First-principles data

Crystal & Case & Theory & Remark & NQCC C_Q for Ga-71 [MHz] \\
\hline
amorphous phase of In-Ga-Zn-O with 1:4:1 cation stoichiometry & Ga atom (bonded to 5 O; 3.83 Å from the defect) at interstitial H (charge -1; as a hydroxyl; nearest metals Ga at 2.4 Å, In at 2.4 Å, Ga at 2.6 Å, Ga at 2.7 Å and Ga at 3.3 Å) & LAK on r2SCAN geometries & such values missed their lab check; a learned potential made the glass; metals trap two of the electrons, and in HSE06 such forms are almost never as stable as charge +1; includes a lasting rearrangement of the glass & 23.1 \\